At the r²SCAN+rVV10 level, an unsupported ultrathin film of alpha-phase Al2O3 (corundum, R-3c) consisting of 6 cation layers parallel to (11-20) (indexed on a 4.8 × 4.8 × 13.0 Å cell, with 1 × (3 O replaced by 2 N) on each face per 36 Å² cell) (remark: not checked against measurements) shows a surface stress along the 5.12 Å cell edge (tensile positive) of 0.27 N/m, a surface stress τ transverse to the 5.12 Å unit-cell edge (τ > 0 tensile) of 6.09 N/m and a magnitude of the surface shear stress along the 5.12 Å cell edge of 1.33 N/m.